Calculated properties

PBE run on MnFe2Pd4Ni5 [Pmm2], -1% biaxial strain in the (001) plane finished: DOS near EF (about ±0.4 eV) = 0.761 states/eV per atom, spin polarization around the Fermi energy = -46.55 %, largest on-site spin moment = 3.601 μ_B